Computed values

crystal  symmetry  method  E_mix (ref. YWN3 and LuWN3, both C2/c) [meV/atom]
YLu3W4N12  C2  hybrid DFT (HSE06)  4.727